partially F-substituted Si(100)-(2×1):H (one H per dimer atom, 0.8 H nm⁻² exchanged for F), removal of one surface atom as SiF(g), surface area of 1.18 nm² per cell
functional: RPBE//r²SCAN+rVV10
remark: not checked against measurements; an upper bound
E_rem, lowest value among the sites found, any ligands sourced from the surface: 5.33 eV